Calculated properties

We ran r2SCAN+rVV10 on Ba3RhZn in Pmmn and found that its average interband ε₂ between 800 and 2500 nm is 25.
When MgZr4Co5 in P4/mmm is calculated with r²SCAN, the average interband ε₂ between 800 and 2500 nm is 28.
When ZrCu4Ge2 in P42/mnm is calculated with r²SCAN, the average interband ε₂ between 800 and 2500 nm is 35.
When LaMgSi in P4/nmm is calculated with r²SCAN, the average interband ε₂ between 800 and 2500 nm is 14.
When ZrPd2Pt5 in I4/mmm is calculated with r²SCAN, the average interband ε₂ between 800 and 2500 nm is 59.
When HfTi2NiRh2Al3 in Amm2 is calculated with r²SCAN, the average interband ε₂ between 800 and 2500 nm is 42.
We ran r2SCAN+rVV10 on La5SbSe4 in Immm and found that its average interband ε₂ between 800 and 2500 nm is 4.1.
We ran r²SCAN on Ta3V8Al in R3m and found that its average interband ε₂ between 800 and 2500 nm is 49.
When BaCdSb2 in I4/mmm is calculated with r2SCAN+rVV10, the average interband ε₂ between 800 and 2500 nm is 5.4.
We ran r²SCAN on La3WC3 in Cmcm and found that its average interband ε₂ between 800 and 2500 nm is 12.
When CuAgZn6 in Pmm2 is calculated with r²SCAN, the average interband ε₂ between 800 and 2500 nm is 19.
When LaRu2In2B in P4/mmm is calculated with r²SCAN, the average interband ε₂ between 800 and 2500 nm is 28.
We ran r²SCAN on Zr5Ir6Zn in Immm and found that its average interband ε₂ between 800 and 2500 nm is 32.
We ran r²SCAN on Sc2Pt2Al3Si in Cm and found that its average interband ε₂ between 800 and 2500 nm is 25.
When TaNb2Rh in P42/mmc is calculated with r²SCAN, the average interband ε₂ between 800 and 2500 nm is 64.
We ran r²SCAN on Cu2GeS3 in P31m and found that its average interband ε₂ between 800 and 2500 nm is 6.2.
We ran r²SCAN on TiRh4Zn2Ge in P4/mmm and found that its average interband ε₂ between 800 and 2500 nm is 20.
When Sr2CuZn3Ge4 in P-4m2 is calculated with r²SCAN, the average interband ε₂ between 800 and 2500 nm is 25.
When Ta2Nb4Si5 in Ibam is calculated with r²SCAN, the average interband ε₂ between 800 and 2500 nm is 42.
When SmRhGe in Pnma is calculated with r²SCAN, the average interband ε₂ between 800 and 2500 nm is 30.
We ran r²SCAN on YAg2In in P63/mmc and found that its average interband ε₂ between 800 and 2500 nm is 25.
When BaYPdTe3 in Cmcm is calculated with r2SCAN+rVV10, the average interband ε₂ between 800 and 2500 nm is 6.0.
When ScMg2Pd5 in I4/mmm is calculated with r²SCAN, the average interband ε₂ between 800 and 2500 nm is 33.
We ran r²SCAN on Ca3Au9Al2 in Immm and found that its average interband ε₂ between 800 and 2500 nm is 46.